crystal, functional, remark, result
non-crystalline 57HfO2-23TiO2-20MgO (mol%), r2SCAN+rVV10, a learned potential made the glass, harmonic heat capacity (500 K) 0.423 J/(g K); harmonic heat capacity (600 K) 0.438 J/(g K)
non-crystalline 46Bi2O3-35PbO-19ZnO (mol%), r2SCAN+rVV10, a learned potential made the glass; the cells have voids, harmonic heat capacity (500 K) 0.257 J/(g K); harmonic heat capacity (600 K) 0.262 J/(g K)
amorphous Ta90Pb10 oxide, r2SCAN+rVV10, a learned potential made the glass, harmonic heat capacity (100 K) 0.128 J/(g K); harmonic heat capacity (150 K) 0.183 J/(g K); harmonic heat capacity (200 K) 0.226 J/(g K); harmonic heat capacity (250 K) 0.258 J/(g K); harmonic heat capacity (300 K) 0.282 J/(g K); harmonic heat capacity (400 K) 0.314 J/(g K)
non-crystalline Si52N25C23 (ρ = 2.590 g/cm³), r2SCAN+rVV10, a learned potential made the glass, harmonic heat capacity (100 K) 0.187 J/(g K); harmonic heat capacity (150 K) 0.357 J/(g K); harmonic heat capacity (200 K) 0.511 J/(g K); harmonic heat capacity (250 K) 0.640 J/(g K); harmonic heat capacity (300 K) 0.744 J/(g K); harmonic heat capacity (400 K) 0.889 J/(g K)
a-Zr69Ca19B7P5, DFT (r2SCAN), a learned potential made the glass; the alloy has partly unmixed, harmonic heat capacity (100 K) 0.232 J/(g K); harmonic heat capacity (150 K) 0.279 J/(g K); harmonic heat capacity (200 K) 0.302 J/(g K); harmonic heat capacity (250 K) 0.314 J/(g K); harmonic heat capacity (300 K) 0.322 J/(g K); harmonic heat capacity (400 K) 0.330 J/(g K)
amorphous Ge40Te42Se18, r2SCAN+rVV10, a learned potential made the glass, harmonic heat capacity (500 K) 0.254 J/(g K); harmonic heat capacity (600 K) 0.255 J/(g K)
non-crystalline 20.5Bi2O3-8.4TiO2-71.1TeO2 (mol%), r2SCAN+rVV10, a learned potential made the glass, harmonic heat capacity (500 K) 0.360 J/(g K); harmonic heat capacity (600 K) 0.369 J/(g K)
amorphous Co55B19P18Zr8, DFT (r2SCAN), a learned potential made the glass, harmonic heat capacity (500 K) 0.492 J/(g K); harmonic heat capacity (600 K) 0.502 J/(g K)